Calculated properties

Task: estimate the PBE result for SrZrN2 in R-3m ((0001) plane strained biaxially by -0.8%).
Answer: computed band gap 0.26 eV

Task: estimate the HSE06@PBE result for CaZn5O6 in R3.
Answer: computed band gap 2.95 eV

Q: What does vdW-DF-cx give for MgCuO2 in P4mm (lattice fixed to that of MgSnO2)?
A: The computed band gap is 0.00 eV.

Task: estimate the HSE06@PBE result for a 2D form of WMoSe4 (remark: doubtful: the step to a band edge, which was taken from another method's bands, may not hold here).
Answer: computed band gap 2.09 eV

Q: What does r2SCAN give for hafnium nitride (HfN) in Fm-3m (lattice fixed to that of TiN)?
A: The computed band gap is 0.00 eV.

Q: What does HSE06 give for PbBaZr2O6 in P4/mmm (+1% uniaxial strain along [100])?
A: The computed band gap is 4.55 eV.

Task: estimate the AM05 result for HfZrTi2Si8 in Amm2.
Answer: computed band gap 0.00 eV

Task: estimate the HSE06@PBE result for a 2D form of InSbSe3 (lattice fixed to that of BiSbSe3).
Answer: computed band gap 1.08 eV

Q: What does PBEsol give for NaAgSc2S4 in C2/m (at 1 GPa)?
A: The computed band gap is 1.07 eV.

Q: What does WC give for HgMgS2 in P63mc?
A: The computed band gap is 0.74 eV.

In experiments on unstrained La3NbO7 (phase not stated), the band gap is 3.9 eV (powder).
Q: What does PBEsol give for La3NbO7 in Cmcm (+2% biaxial strain in the (001) plane)?
A: The computed band gap is 2.93 eV.

Q: What does PBE give for Co2RuSi in Fm-3m?
A: The computed band gap is 0.00 eV.

Q: What does LDA give for cubic CsPbCl3 in Pm-3m?
A: The computed band gap is 1.89 eV.

Q: What does r2SCAN give for HfZr3N4 in C2/m (+2.4% [100] uniaxial strain, lateral dimensions fixed)?
A: The computed band gap is 0.00 eV.

Q: What does HSE06@PBE give for SnSi7C8 in Cm (under +1.5% shear between [001] and [010])?
A: The computed band gap is 2.46 eV.

Q: What does PBE give for Pd2GeSi in Pmma?
A: The computed band gap is 0.00 eV.